## pristine Si–Co–Si trilayer-terminated CoSi2(111), reaction SiMe3(NMe2) → C5H14NSi* + H* (by C-H scission; SiMe3(NMe2) = (dimethylamino)trimethylsilane), at a gas pressure of 10 Pa, in a 1.10 nm² simulation cell
transition-state theory on r²SCAN+rVV10 results
remark: this method missed its lab check on sticking probabilities
Arrhenius activation energy of the reaction from the adsorbed state (250 °C): 0.57 eV
log10 of the prefactor of the reaction from the adsorbed state in s⁻¹ (250 °C): 14.9
log10 of the rate constant of the reaction from the adsorbed state in s⁻¹ (250 °C): 9.4
log10 of the reverse rate constant in s⁻¹ (250 °C): 7.8
log10 of the reaction probability per collision (250 °C): -0.4

## methylated a-SiO2 (SiOCH model) with 2.8 Si-CH3 and 1.4 OH per nm², reaction OH* + Hthd → thd* + H2O (Hthd = 2,2,6,6-tetramethyl-3,5-heptanedione (enol)), at a gas pressure of 10 Pa, in a 1.45 nm² simulation cell
transition-state theory on optB88-vdW//r²SCAN+rVV10 results
remark: r2SCAN+rVV10 missed its lab check on sticking probabilities; a higher saddle may lie on the way; one patch of a glass that a learned potential made; the slab may have a lower form
Arrhenius activation energy of the reaction from the adsorbed state (250 °C): 1.99 eV
log10 of the rate constant of the reaction from the adsorbed state in s⁻¹ (250 °C): -7.4
log10 of the reaction probability per collision (250 °C): -14.3

## amorphous MoO3, OH coverage 4.1 nm⁻² (native MoOx model), reaction [C2H3O2]* + HfCl4 → Cl* + [C2H3O2]HfCl3* at a full inhibitor layer of acetic acid (bound by AcOH + OH* → C2H3O2* + H2O; 4.1 per nm²), at a gas pressure of 10 Pa, in a 1.46 nm² simulation cell
transition-state theory on HSE06-D3(BJ)//r²SCAN+rVV10 results
remark: not checked against measurements; a lower path may exist; a structure isn't fully relaxed; from a constrained structure, not a true saddle; one patch of a glass that a learned potential made; other bonds change too; the reference layer relaxed to a lower form; with estimated vibrations
Arrhenius activation energy of the reaction from the adsorbed state (250 °C): 0.68 eV
log10 of the rate constant of the reaction from the adsorbed state in s⁻¹ (250 °C): 6.5
log10 of the forward rate per site in s⁻¹, ignoring the reverse reaction (250 °C): 2.9

## pristine W(110), reaction BuCCH → C6H9* + H* (by C-H scission; BuCCH = 1-hexyne), at a gas pressure of 10 Pa, in a 1.13 nm² simulation cell
transition-state theory on r²SCAN+rVV10 results
remark: this method missed its lab check on sticking probabilities
Arrhenius activation energy of the reaction from the adsorbed state (250 °C): 1.09 eV
log10 of the prefactor of the reaction from the adsorbed state in s⁻¹ (250 °C): 13.7
log10 of the rate constant of the reaction from the adsorbed state in s⁻¹ (250 °C): 3.2
log10 of the reverse rate constant in s⁻¹ (250 °C): 1.7
log10 of the reaction probability per collision (250 °C): 0.0

## amorphous Si3N4, surface groups: 4.3 NH2/nm² + 4.3 NH/nm², reaction [C5HF6O2]* + Ru(tmm)(CO)3 → [C5HF6O2]Ru(tmm)(CO)2* + CO (Ru(tmm)(CO)3 = tricarbonyl(trimethylenemethane)ruthenium) at a full inhibitor layer of hexafluoroacetylacetone (enol) (bound by Hhfac + NH2* → C5HO2F6* + NH3; 1.7 per nm²), at a gas pressure of 10 Pa, in a 1.16 nm² simulation cell
transition-state theory on rev-vdW-DF2//r²SCAN+rVV10 results
remark: not checked against measurements; its edge-sharing tetrahedra may be unusually reactive; one patch of a glass that a learned potential made; the slab has a lower form; with estimated vibrations
Arrhenius activation energy of the reaction from the adsorbed state (250 °C): 2.19 eV
log10 of the rate constant of the reaction from the adsorbed state in s⁻¹ (250 °C): -7.6
log10 of the reverse rate constant in s⁻¹ (250 °C): 8.8
log10 of the reaction probability per collision (250 °C): -22.1

## pristine Cu(111), reaction Si2Cl6 → Si(SiCl3)Cl2* + Cl* at a full inhibitor layer of butanethiol (bound by BuSH → C4H9S* + ½ H2; 6.1 per nm²), at a gas pressure of 10 Pa, in a 1.48 nm² simulation cell
transition-state theory on r²SCAN+rVV10 results
remark: not checked against measurements; a surface atom is drawn up, over an unknown barrier; from a constrained structure, not a true saddle; its electronic state is in doubt; with estimated vibrations
Arrhenius activation energy of the reaction from the adsorbed state (400 °C): 2.53 eV
log10 of the prefactor of the reaction from the adsorbed state in s⁻¹ (400 °C): 13.0
log10 of the rate constant of the reaction from the adsorbed state in s⁻¹ (400 °C): -5.9
log10 of the reaction probability per collision (400 °C): -21.5

## pristine Ru(0001), reaction CH3O3S* + H2 → MeSO3H + H* at a full inhibitor layer of methanesulfonic acid (bound by MeSO3H → CH3SO3* + ½ H2; 5.7 per nm²), at a gas pressure of 10 Pa, in a 1.57 nm² simulation cell
transition-state theory on rev-vdW-DF2//r²SCAN+rVV10 results
remark: r2SCAN+rVV10 missed its lab check on layers' densities and losses; a higher saddle may lie on the way; the reference surface relaxed to a lower form
Arrhenius activation energy of the reaction from the adsorbed state (250 °C): 1.35 eV
log10 of the rate constant of the reaction from the adsorbed state in s⁻¹ (250 °C): -0.1
log10 of the reverse rate constant in s⁻¹ (250 °C): 12.7
log10 of the reaction probability per collision (250 °C): -12.7

## AlN(0001) with 75% of the surface Al atoms bearing NH2 and 25% bearing NH3, reaction N-H* + MoOF4 → N-MoOF3* + HF, at a gas pressure of 10 Pa, in a 1.00 nm² simulation cell
transition-state theory on rev-vdW-DF2//r²SCAN+rVV10 results
remark: this method missed its lab check on sticking probabilities; an unconfirmed saddle; includes a surface proton's move; other bonds change too; the polar slab has an unscreened field; the saddle may be that of another motion; with estimated vibrations
Arrhenius activation energy of the reaction from the adsorbed state (250 °C): 0.71 eV
log10 of the rate constant of the reaction from the adsorbed state in s⁻¹ (250 °C): 7.8